HSE06@PBE predicts that a 2D sheet of InS (indium monosulfide) (in the unit cell of InSe) has an ionization potential of 6.65 eV.
DFT-PBEsol gives a 2D sheet of PbO (lead(II) oxide) (in-plane uniaxial ε = +1.5%, ⊥ shortest lattice translation) an ionization potential of 4.70 eV.
PBE+D3(BJ) predicts that a sheet of CdI2 has an ionization potential of 6.29 eV.
DFT-PBE predicts that a 2D sheet of SnZrF6 (+0.5% in-plane biaxial strain) has an ionization potential of 6.98 eV.
PBE0@PBE predicts that a sheet of WMoSe4 has an ionization potential of 5.74 eV.
DFT (LDA) gives a 2D sheet of Bi3SbSe6 (in-plane uniaxial ε = +2%, ⊥ shortest lattice translation) an ionization potential of 5.95 eV.
WC predicts that a 2D sheet of ordered MoSe0.5Te1.5 (uniaxial strain of -1% parallel to the shortest primitive vector) (remark: doubtful) has an ionization potential of 5.11 eV.
r2SCAN+D3(BJ) gives a 2D sheet of BiInTe3 (remark: doubtful) an ionization potential of 5.37 eV.